| formula | symmetry | theory | shear modulus of elasticity [GPa] | Young's modulus (Y) [GPa] | negative ratio of transverse to axial strain | crystallographic density D_x [g/cm³] | hydrostatic bulk modulus [GPa] | universal anisotropy |
|---|---|---|---|---|---|---|---|---|
| P2Te2O9 | Cc | r2SCAN | 41.6 | 101 | 0.22 | 4.46 | 56.4 | 0.51 |
| Ti3VC2P2 | P3m1 | r2SCAN | 139 | 341 | 0.22 | 4.79 | 203 | 0.39 |